Task: estimate the LDA result for RuMo2TiN2 (space group Imm2, No. 44).
Answer: density of states within about 0.2 eV of the Fermi energy 0.524 states/eV per atom

Task: estimate the OFR2 result for BaLaIn2 (space group P4/mmm).
Answer: density of states within about 0.2 eV of the Fermi energy 0.664 states/eV per atom and average v_F 4.334 10⁵ m/s